NiAs-type VTe; HSE06+D3; heat of formation: -0.96 eV atom⁻¹
Sc₃TiMnP₅ (R3̄m, No. 166); r2SCAN+rVV10; density: 3.80 g cm⁻³; formation energy with respect to competing phases: 31 meV/atom; cohesive energy (E_coh): 5.26 eV atom⁻¹; N(E_F): 0.27 per eV per atom
Mn₄Pd (I4/m, No. 87); r2SCAN; volume: 14.7 Å3/atom
Pt2Cd2In3 (Cmc21); r2SCAN; magnetic moment: 0.00 μB/atom
YCoMnF7 (P21/c); r2SCAN+U; heat of formation: -3.38 eV atom⁻¹
YGa3N4 (Pmn21); r2SCAN; heat of formation: -0.79 eV atom⁻¹
Na₂HgSiO₄ (Pc, No. 7); HSE06; calculated band gap: 3.12 eV
Mo₉Ge (P2₁/c, No. 14); r2SCAN; calculated band gap: 0.00 eV
W₇Al (P4/mmm, No. 123); r2SCAN; volume: 15.7 Å3/atom
Co₄Si₃ (R3c, No. 161); r2SCAN; density: 6.95 g cm⁻³; formation energy with respect to competing phases: 178 meV/atom; cohesive energy (E_coh): 4.93 eV atom⁻¹; N(E_F): 0.46 per eV per atom
Mn₂CoBe (P4₂/mnm, No. 136), (2 1 0)-oriented surface; r2SCAN; surface energy γ: 2.18 J m-2
Y₂ZrGeTe₆ (C2/m, No. 12); r2SCAN+rVV10; volume: 32.6 Å3/atom
BaTa₂Se₂S₂ (Pmm2, No. 25); r2SCAN+rVV10; volume: 23.0 Å3/atom
Li4SbN3 (Ibca); HSE06; calculated band gap: 2.93 eV
VCr3Si8 (P4/mmm); r2SCAN; density: 5.04 g cm⁻³; formation energy with respect to competing phases: 27 meV/atom; cohesive energy (E_coh): 4.66 eV atom⁻¹; N(E_F): 0.22 per eV per atom
cubic BAs (F4̄3m, No. 216), (1 1 0)-oriented surface; r2SCAN; ionization energy: 5.28 eV